{"formula": "Gd3ZnAlS7", "sg": "#173", "xc": "r2SCAN", "calculated band gap [eV]": 2.54}
{"formula": "MgInBi", "sg": "#62", "xc": "r2SCAN+rVV10", "states at the Fermi level [per eV per atom]": 0.19}
{"formula": "Co2IrAl4", "sg": "#166", "case": "193Ir Mössbauer parameters", "xc": "r2SCAN", "isomer shift against Ir metal (Ir) [mm/s]": 0.15}
{"formula": "La2Ir3PtAl4", "sg": "#115", "xc": "r2SCAN", "resistivity times mean free path along worst axis [×10⁻¹⁶ Ω m²]": 21.4}
{"formula": "FeRhIrAl", "sg": "F-43m", "xc": "r2SCAN", "unscreened plasma energy of free electrons [eV]": 4.57, "lowest plasmon [eV]": 20.19, "sunlight absorbed by an opaque piece [%]": 47, "daylight through a 10 nm film [%]": 15, "mean interband ε2 from 800 to 2500 nm": 15}
{"formula": "C6H8O5", "sg": "#13", "xc": "r2SCAN+rVV10", "mean Bader charge (C) [e]": 0.36, "mean Bader charge (H) [e]": 0.50, "mean Bader charge (O) [e]": -1.23}
{"formula": "CaSe2O5", "sg": "#61", "xc": "r2SCAN with spin–orbit coupling", "valence spin splitting [meV]": 0.00, "valence spin splitting coefficient α [eV Å]": 0.00, "conduction spin splitting [meV]": 0.00, "conduction spin splitting coefficient α [eV Å]": 0.00}
{"formula": "Na5MnS4", "sg": "#59", "xc": "r2SCAN", "field gradient Vzz (Mn) [×10²¹ V/m²]": -0.80, "field gradient's asymmetry (Mn)": 0.64, "quadrupole coupling size (Mn) [MHz]": 6.40, "highest NQR line (Mn) [MHz]": 1.80}
{"formula": "LaPd4S2", "sg": "#136", "xc": "r2SCAN", "formation energy [eV per atom]": -0.85}
{"formula": "ScAlB4", "sg": "#55", "xc": "r2SCAN", "calculated band gap [eV]": 0.00}
{"formula": "LaIn2", "sg": "Imma", "xc": "r2SCAN", "remark": "metallic, and in good metals electrons carry most of the heat", "electronic thermal conductivity by Wiedemann Franz at 300 K [W/(m K)]": 8.3, "bulk over shear modulus": 1.76, "longitudinal sound speed [km/s]": 3.75, "transverse sound speed [km/s]": 2.13, "mean sound speed [km/s]": 2.37, "Debye temperature [K]": 231, "minimum lattice thermal conductivity [W/(m K)]": 0.48}
{"formula": "LiFeMoO4Cl", "sg": "#11", "xc": "HSE06", "sizes of the largest moments within atomic spheres (Fe) [μB]": 3.40}
{"formula": "BaNbO2N", "sg": "#99", "xc": "r2SCAN", "electron density of states mass [m_e]": 1.1, "effective density of conduction states at 300 K [per cm³]": 2.8e+19, "distance to the next conduction band [eV]": 1.86, "hole mass [m_e]": 0.78, "hole density of states mass [m_e]": 8.0, "effective density of valence states at 300 K [per cm³]": 5.7e+20}
{"formula": "FeAuI4", "sg": "I-4", "xc": "r2SCAN+U+rVV10", "calculated least direct gap [eV]": 1.06, "calculated band gap with spin-orbit coupling [eV]": 0.80}
{"formula": "La6Ag2C", "sg": "#14", "xc": "r2SCAN", "formation energy [eV per atom]": -0.18}
{"formula": "C8H16N2NiS2", "sg": "#15", "xc": "r2SCAN+rVV10", "electron mass (along b) [m_e]": 11, "electron mass (at 12° from the normal to the bc plane) [m_e]": 14}
{"formula": "BaCaZnBi2", "sg": "#36", "xc": "r2SCAN+rVV10", "bulk modulus [GPa]": 37}
{"formula": "Na3SrEu2Bi3", "sg": "#38", "xc": "r2SCAN+rVV10", "formation energy [eV per atom]": -0.88}
{"formula": "Cs2AgHgCl5", "sg": "#36", "xc": "r2SCAN+rVV10", "calculated least direct gap [eV]": 2.14, "calculated band gap with spin-orbit coupling [eV]": 2.10}
{"formula": "La2Sc3Sn4", "sg": "#14", "xc": "r2SCAN", "states at the Fermi level [per eV per atom]": 0.60}
{"formula": "InCr5Se8", "sg": "#216", "xc": "r2SCAN", "magnetisation [T]": 0.64}
{"formula": "C12H12B2N4", "sg": "#14", "xc": "r2SCAN+rVV10", "mean Bader charge (C) [e]": 0.11, "mean Bader charge (H) [e]": 0.18, "mean Bader charge (B) [e]": 1.43, "mean Bader charge (N) [e]": -1.57}
{"formula": "V4O7F5", "sg": "#1", "xc": "r2SCAN+U", "electron density of states mass [m_e]": 7.5, "effective density of conduction states at 300 K [per cm³]": 5.1e+20, "distance to the next conduction band of its spin [eV]": 0.03, "hole mass [m_e]": 37, "hole density of states mass [m_e]": 20, "effective density of valence states at 300 K [per cm³]": 2.2e+21}
{"formula": "Fe(NH3)2PO4", "sg": "#14", "xc": "r2SCAN+U shifted to the HSE06 gap", "refractive index at 589 nm (perpendicular to the ab plane)": 1.72, "refractive index at 589 nm (along b)": 1.72, "refractive index at 589 nm (along a)": 1.77}